Computed values

At the LAK on r2SCAN geometries level, a Ga atom (bonded to 4 O at 1.83 to 1.95 Å) in a-Ga2O3 (defect-free, quenched sample 5) (remark: such values missed their lab check; a learned potential made the glass) shows a ⁷¹Ga NMR quadrupolar coupling parameter C_Q of 19.5 MHz.

At the HSE06 on r2SCAN geometries level, a Ga atom (bonded to 4 O; 2.74 Å from the defect) at an O vacancy (charge +2; the missing O was bonded to 4 In; nearest metals In at 2.2 Å, In at 2.4 Å, In at 2.6 Å, Ga at 2.7 Å and In at 2.8 Å) in amorphous oxide with a metal composition of In:Ga:Zn = 2:3:1 (remark: such values missed their lab check; a learned potential made the glass) shows a ⁷¹Ga NMR quadrupolar coupling parameter C_Q of 19.5 MHz.

According to LAK on r2SCAN geometries, a Ga atom (bonded to 5 O; 4.00 Å from the defect) at an O vacancy holding one H (charge +1; as H on metal; the missing O was bonded to 3 Ga; nearest metals Ga at 1.6 Å, Ga at 2.7 Å, Ga at 3.2 Å, Ga at 3.4 Å and Zn at 3.4 Å) in amorphous Ga-Zn oxide (Ga:Zn = 2:1) (remark: such values missed their lab check; a learned potential made the glass; the sign means little, as η is near 1) has a ⁷¹Ga NMR quadrupolar coupling parameter C_Q of -4.8 MHz.

At the LAK on r2SCAN geometries level, a Ga atom (bonded to 4 O at 1.83 to 1.87 Å) in amorphous In-Ga oxide (In:Ga = 1:1) (defect-free, quenched sample 8) (remark: such values missed their lab check; a learned potential made the glass) shows a ⁷¹Ga NMR quadrupolar coupling parameter C_Q of -17.4 MHz.

According to LAK on r2SCAN geometries, a Ga atom (bonded to 6 O; 3.34 Å from the defect) at interstitial H (charge -1; as H on metal; nearest metals Ga at 1.6 Å, Ga at 2.1 Å, In at 3.1 Å, Ga at 3.3 Å and Ga at 3.4 Å) in amorphous oxide with a metal composition of In:Ga:Zn = 1:4:1 (remark: such values missed their lab check; a learned potential made the glass; usually not the lowest form at this charge; includes a lasting rearrangement of the glass) has a ⁷¹Ga NMR quadrupolar coupling parameter C_Q of 12.2 MHz.

According to r²SCAN, a Ga atom (bonded to 4 O; 2.90 Å from the defect) at an O vacancy holding one H (charge +1; as H on metal; the missing O was bonded to 1 Ga and 2 Zn; nearest metals Zn at 1.7 Å, Zn at 2.0 Å, Ga at 2.9 Å, Ga at 3.0 Å and Ga at 3.4 Å) in amorphous GaZnO_x (Ga/Zn = 1/1) (remark: such values missed their lab check; a learned potential made the glass) has a ⁷¹Ga NMR quadrupolar coupling parameter C_Q of 33.6 MHz and a η_Q of 0.17.

At the HSE06 on r2SCAN geometries level, a Ga atom (bonded to 4 O; 2.62 Å from the defect) at an O vacancy holding one H (charge +1; as H on metal; the missing O was bonded to 3 Ga; nearest metals Ga at 1.9 Å, Ga at 1.9 Å, Ga at 2.6 Å, In at 3.2 Å and Ga at 3.3 Å) in amorphous InGaO_x (In/Ga = 1/2) (remark: such values missed their lab check; a learned potential made the glass) shows a ⁷¹Ga NMR quadrupolar coupling parameter C_Q of 14.3 MHz.

According to r²SCAN, a Ga atom (bonded to 4 O; to 5 O without the defect; 3.99 Å from the defect) at an O vacancy holding one H (charge -1; as H on metal; the missing O was bonded to 1 In and 2 Ga; nearest metals Ga at 1.7 Å, Ga at 1.9 Å, In at 1.9 Å, In at 3.2 Å and In at 3.3 Å) in amorphous In-Ga oxide (In:Ga = 2:1) (remark: such values missed their lab check; a learned potential made the glass; it may ionize in a larger cell; metals trap two of the electrons, and in HSE06 such forms are almost never as stable as charge +1) has a ⁷¹Ga NMR quadrupolar coupling parameter C_Q of -15.3 MHz and a η_Q of 0.49.

According to r²SCAN, a Ga atom (bonded to 4 O; 2.78 Å from the defect) at interstitial H (charge -1; as a hydroxyl; nearest metals Zn at 2.4 Å, Zn at 2.4 Å, Ga at 2.8 Å, In at 2.9 Å and Ga at 3.0 Å) in amorphous In-Ga-Zn oxide (In:Ga:Zn = 2:1:1) (remark: such values missed their lab check; a learned potential made the glass; it may ionize in a larger cell; metals trap two of the electrons, and in HSE06 such forms are almost never as stable as charge +1) has a ⁷¹Ga NMR quadrupolar coupling parameter C_Q of 23.4 MHz and a η_Q of 0.81.

At the r2SCAN with semicore states level, a Ga atom (bonded to 5 O at 1.86 to 2.07 Å) in amorphous oxide with a metal composition of In:Ga:Zn = 2:1:2 (defect-free, quenched sample 5) (remark: such values missed their lab check; a learned potential made the glass) shows a ⁷¹Ga NMR quadrupolar coupling parameter C_Q of -10.3 MHz.

At the LAK on r2SCAN geometries level, a Ga atom (bonded to 4 O at 1.81 to 1.92 Å) in amorphous GaZnO_x (Ga/Zn = 5/1) (defect-free, quenched sample 5) (remark: such values missed their lab check; a learned potential made the glass) shows a ⁷¹Ga NMR quadrupolar coupling parameter C_Q of 17.5 MHz.

At the HSE06 on r2SCAN geometries level, a Ga atom (bonded to 4 O; 3.37 Å from the defect) at an O vacancy holding one H (charge +1; as H on metal; the missing O was bonded to 3 Ga; nearest metals Ga at 1.7 Å, Ga at 2.1 Å, Ga at 2.2 Å, Ga at 3.4 Å and Ga at 3.6 Å) in amorphous In-Ga oxide (In:Ga = 1:5) (remark: such values missed their lab check; a learned potential made the glass; the structure isn't a minimum in HSE06) shows a ⁷¹Ga NMR quadrupolar coupling parameter C_Q of -16.8 MHz.

According to HSE06 on r2SCAN geometries, a Ga atom (bonded to 4 O; to 5 O without the defect; 2.29 Å from the defect) at an O vacancy with one H 3.8 Å away (charge -1; as H on metal; the missing O was bonded to 2 Ga and 1 Zn; the metals nearest to the vacant site are Zn at 1.7 Å, Ga at 1.8 Å, Zn at 2.1 Å, Zn at 2.4 Å and Zn at 2.8 Å) in amorphous GaZnO_x (Ga/Zn = 1/2) (remark: such values missed their lab check; a learned potential made the glass; metals trap two of the electrons, and in HSE06 such forms are almost never as stable as charge +1) has a ⁷¹Ga NMR quadrupolar coupling parameter C_Q of 10.2 MHz.

According to HSE06 on r2SCAN geometries, a Ga atom (bonded to 4 O; 3.54 Å from the defect) at interstitial H (charge -1; as a hydroxyl; nearest metals Ga at 2.4 Å, Ga at 2.6 Å, Ga at 2.6 Å, Zn at 2.7 Å and Zn at 2.8 Å) in amorphous oxide with a metal composition of In:Ga:Zn = 1:1:4 (remark: such values missed their lab check; a learned potential made the glass; it may ionize in a larger cell; metals trap two of the electrons, and in HSE06 such forms are almost never as stable as charge +1; includes a lasting rearrangement of the glass; the sign means little, as η is near 1) has a ⁷¹Ga NMR quadrupolar coupling parameter C_Q of 10.5 MHz.

According to LAK on r2SCAN geometries, a Ga atom (bonded to 4 O; 2.70 Å from the defect) at interstitial H (charge +1; as a hydroxyl; nearest metals Ga at 2.4 Å, Ga at 2.5 Å, In at 2.6 Å, Ga at 2.7 Å and In at 3.0 Å) in amorphous oxide with a metal composition of In:Ga:Zn = 1:2:1 (remark: such values missed their lab check; a learned potential made the glass) has a ⁷¹Ga NMR quadrupolar coupling parameter C_Q of -17.2 MHz.

At the HSE06 on r2SCAN geometries level, a Ga atom (bonded to 5 O; 3.53 Å from the defect) at an O vacancy holding two H (charge +2; as one H on metal and a hydroxyl; the missing O was bonded to 1 Ga and 3 Zn; nearest metals Zn at 1.8 Å, Zn at 1.9 Å, Ga at 2.2 Å, Zn at 2.9 Å and Ga at 3.3 Å) in amorphous oxide with a metal composition of In:Ga:Zn = 1:3:2 (remark: such values missed their lab check; a learned potential made the glass) shows a ⁷¹Ga NMR quadrupolar coupling parameter C_Q of 16.4 MHz.